When Te incorporated on the Br sublattice in orthorhombic BrF2NTi2 [Pmmm] (Te doping level: 25%) is calculated with GGA-PBEsol, the average DOS within approximately ±0.4 eV of the Fermi level is 0.353 states/eV per atom. When a sheet of HfTeS2 is calculated with GGA-PBEsol, the average DOS within approximately ±0.4 eV of the Fermi level is 0.104 states/eV per atom. We ran WC on a neutral Al-on-Nb antisite defect in tetragonal AgAl10CuNb2Ta2 [I4/mmm] (32-atom simulation cell) and found that its average DOS within approximately ±0.4 eV of the Fermi level is 0.409 states/eV per atom. We ran r²SCAN on rhombohedral CdSnTe2 [R-3m] (remark: doubtful) and found that its average DOS within approximately ±0.4 eV of the Fermi level is 0.215 states/eV per atom. When a neutral vacant Ti site (next to 6 Te) in trigonal Se4Te2Ti3 [P-3m1] (36-atom simulation cell) is calculated with r2SCAN+D3(BJ)-ATM, the average DOS within approximately ±0.4 eV of the Fermi level is 0.402 states/eV per atom. We ran GGA-PBEsol on Ga incorporated on the Si sublattice in tetragonal Si2W [I4/mmm] (Ga doping level: 10%) (remark: doubtful) and found that its average DOS within approximately ±0.4 eV of the Fermi level is 0.214 states/eV per atom. When rhombohedral C2TaTi [R-3m] is calculated with optB86b-vdW, the average DOS within approximately ±0.4 eV of the Fermi level is 0.286 states/eV per atom. We ran GGA-PBE on a neutral Mg-on-In antisite defect (next to 8 In, 3 La and 1 Mg) in trigonal In9La2Mg [P-3m1] (36-atom simulation cell) and found that its average DOS within approximately ±0.4 eV of the Fermi level is 0.521 states/eV per atom. When full-Heusler Fe2SnTi is calculated with MS2, the average DOS within approximately ±0.4 eV of the Fermi level is 0.040 states/eV per atom. We ran r²SCAN on S incorporated on the O sublattice in cubic MgO6ReSr2 [Fm-3m] (1 in every 24 substituted) and found that its average DOS within approximately ±0.4 eV of the Fermi level is 0.240 states/eV per atom, its spin polarization near the Fermi level is 88.63 %, its net spin magnetic moment per cell is 4 μ_B and its largest atomic spin magnetic moment is 0.544 μ_B. When a neutral vacant B site (site 12 of 12) in monoclinic AsB6Ga [C2] (32-atom simulation cell) is calculated with r2SCAN+rVV10, the average DOS within approximately ±0.4 eV of the Fermi level is 0.094 states/eV per atom. When Rb substituting for Ba in cubic perovskite BaRuO3 [Pm-3m] (1 in 7) is calculated with GGA-PBEsol, the average DOS within approximately ±0.4 eV of the Fermi level is 0.662 states/eV per atom, the spin polarization near the Fermi level is 4.74 %, the net spin magnetic moment per cell is 9.513 μ_B and the largest atomic spin magnetic moment is 0.726 μ_B. When Mn incorporated on the Mo sublattice in gamma-CMo [P-6m2] (Mn doping level: 25%) is calculated with GGA-PBEsol, the average DOS within approximately ±0.4 eV of the Fermi level is 0.306 states/eV per atom. When a neutral Si-on-Co antisite (site 2 of 2) in TiVCo2Si2 [Pmn21] (24-atom cell) is calculated with GGA-PBE, the average DOS within approximately ±0.4 eV of the Fermi level is 0.739 states/eV per atom. We ran GGA-PBEsol on orthorhombic HfIrO8Ru2 [Immm] and found that its average DOS within approximately ±0.4 eV of the Fermi level is 0.604 states/eV per atom. When Li substituting for Ni (next to 2 Cu and 6 Sn) in Ni2AuCuSn4 [P2/m] (1 in 8) is calculated with GGA-PBE, the average DOS within approximately ±0.4 eV of the Fermi level is 0.414 states/eV per atom.